crystal  space group  case  method  remark  formation enthalpy [eV]
BaIn4Si3  P4/mmm, #123  neutral In_Si (8-fold site), relative to the pure elements, supercell of 32 atoms  LDA  doubtful: it includes the strain energy of another functional's geometry  -0.8
WVS4  P-6m2  neutral S vacancy (next to 3 W), 24-atom cell, from the pure elements  MACE-MPA-0 (machine-learned potential)  doubtful: it includes the strain energy of another functional's geometry  2.6
In2Ga4P3Sb3  Pmm2  neutral Ga vacancy (next to 4 P), 24-atom cell, from the pure elements  PET-MAD-S 1.6 (machine-learned potential)  -  3.6
InAlPSb  Pmm2  neutral In-on-Sb antisite, 32-atom cell, from the pure elements  PET-OMat-S (machine-learned potential)  -  1.3
InGaAlN3  P3m1  neutral Al-on-Ga antisite (site 1 of 2), 36-atom cell, from the pure elements  PBEsol  -  -1.7
ilmenite-type MgSnO3  -  neutral V_Mg, relative to the pure elements, supercell of 40 atoms  PBEsol  -  9.5
CoNi2Si6  Immm, #71  neutral Co_i, relative to the pure elements, supercell of 36 atoms  PBEsol  -  0.0
Pb2AlNbO6  Pm, #6  neutral Nb_Pb, relative to the pure elements, supercell of 30 atoms  r2SCAN  -  0.5
Mo2S3Se  P-6m2, #187  neutral Mo_Se, relative to the pure elements, supercell of 36 atoms  MACE-MPA-0 (machine-learned potential)  doubtful: it includes the strain energy of another functional's geometry  3.4
GeSi5N8  I-4, #82  neutral H_i, relative to the pure elements, supercell of 28 atoms  PBE  -  2.7
Nb5Se4  I4/m, #87  neutral V_Nb (12-fold site), 27-site supercell, μ_Se at the Se-rich limit  MACE-MPA-0 (machine-learned potential)  -  0.8
Ge2STe  Pm  neutral S vacancy, 32-atom cell, from the pure elements  PBEsol  -  1.9
GaAlNP  P3m1, #156  neutral V_Ga, relative to the pure elements, supercell of 36 atoms  PBE  -  3.0
SnGeSb4Te8  P-1, #2  neutral Ge_Sb (site 2 of 2), relative to the pure elements, supercell of 28 atoms  MACE-MPA-0 (machine-learned potential)  -  0.0
LaY2LuO6  Pm  neutral Y vacancy (4-fold site), 30-atom cell, from the pure elements  r2SCAN+rVV10  doubtful: it includes the strain energy of another functional's geometry  13.0
GaAlNAs  R3m, #160  neutral V_Al, relative to the pure elements, supercell of 28 atoms  r2SCAN+rVV10  doubtful: it includes the strain energy of another functional's geometry  1.0
BaCd2CSe  P3m1, #156  neutral Se_Cd (7-fold site), -1% biaxial epitaxial strain on (0001) (ordered-phase indexing), 30-atom simulation cell, elemental phases as reference  WC  doubtful: it includes the strain energy of another functional's geometry  0.3
WTaS2Se2  P-6m2, #187  neutral W_Ta, relative to the pure elements, supercell of 24 atoms  rev-vdW-DF2  -  0.7
In2GaAlSb4  P1, #1  neutral V_Al, relative to the pure elements, supercell of 32 atoms  AM05  doubtful: it includes the strain energy of another functional's geometry  2.3
Ge3Si5  Amm2, #38  neutral V_Ge (next to 1 Ge and 3 Si), 32-site supercell, μ_Ge at the Ge-rich limit  PET-OMat-S (machine-learned potential)  -  3.2
zinc-blende AlP  F-43m, #216  neutral V_P, 54-site supercell, μ_P at the P-rich limit  r2SCAN  doubtful: it includes the strain energy of another functional's geometry  4.8
TiMo2TaS8  Pmm2, #25  neutral S_Mo (site 1 of 2), relative to the pure elements, supercell of 24 atoms  rev-vdW-DF2  doubtful: it includes the strain energy of another functional's geometry  4.0
Ge5C  I-4m2  neutral Ge vacancy (site 2 of 3), 30-atom cell, Ge-rich  PW91  doubtful: it includes the strain energy of another functional's geometry  -0.3
HfTiZr2O8  C222, #21  neutral V_O (next to 1 Ti and 2 Zr), relative to the pure elements, supercell of 36 atoms  r2SCAN  -  6.2